Computed values

| crystal | symmetry | system | method | result |
|---|---|---|---|---|
| Pt2Mo-type VNi<sub>2</sub> | - | (0 1 0) slab, 5.3-Å-thick slab | DFT (LDA) | surface energy per unit area 3.8 J/m2 |
| ZrTiS<sub>3</sub>Se | P3m1, no. 156 | phosphorus substitutional on sulfur (site 2 of 3), 1 of 12 replaced | rev-vdW-DF2 | ΔE<sub>sub</sub> 2.3 eV |